DFT results

Within RPBE//rev-vdW-DF2, adsorbed MoCl4 on tetragonal MoSi2(112) (Si termination, 19.4 Mo/nm² preadsorbed) (lateral cell area: 1.24 nm²) (remark: the same calculation in rev-vdW-DF2 missed its lab check on clean surfaces; an adsorbed state may be short-lived; it may split as it lands) is found to have an adsorption energy (negative if bound) of -5.74 eV.
atomic I adsorbed on Si-terminated CoSi2(111) precovered with 4.0 (Cp) per nm² (lateral cell area: 1.49 nm²) was studied in RPBE//rev-vdW-DF2 (remark: the same calculation in rev-vdW-DF2 missed its lab check on clean surfaces; the layer rearranges into a higher form than its reference, and a lower one may exist; the layer has a lower arrangement that the search missed), where its adsorption energy (negative if bound) equals -1.18 eV.
Within rev-vdW-DF2, Al(EtCp)(CH3)2 adsorbed on Al-terminated NiAl(100) (remark: this method missed its lab check; an adsorbate's ring lies on the surface, and has nearly left its metal) is found to have an adsorption energy (negative if bound) of -2.85 eV and a formation energy (against Al(s), CH4(g) and H2(g)) of 5.35 eV.
adsorbed CO2 on CoAl(110) (mixed Al/Co termination, CO precoverage 6.6 nm⁻²) (lateral cell area: 0.91 nm²) was studied in r²SCAN+rVV10//rev-vdW-DF2 (remark: the same calculation in rev-vdW-DF2 missed its lab check on clean surfaces; the layer rearranges into a higher form than its reference, and a lower one may exist; the slab's lower magnetic state isn't used), where its adsorption energy (negative if bound) equals -0.87 eV and its change in adsorption energy from the clean surface (positive if weaker) equals 0.15 eV.